First-principles data

| compound | symmetry | method | result |
|---|---|---|---|
| Ni2CdIn8 | Cmmm, #65 | DFT-r2SCAN | formation energy -0.07 eV/atom |
| CoSe2Cl2 | P2/m | HSE06+D3 | calculated band gap 0.00 eV |